Q: What does HSE06 on r2SCAN geometries give for the full screw dislocation in Si (#227) (Burgers vector 1/2⟨110⟩, line along ⟨110⟩, lowest core structure found, dipole array with cores 19 Å apart) (remark: this method missed its lab check)?
A: The E_HOMO − E_VBM(bulk), with bulk E_g = 1.15 eV is 0.19 eV and the energy of the lowest empty state with respect to the top of the bulk valence band, at a bulk energy gap of 1.15 eV is 1.00 eV.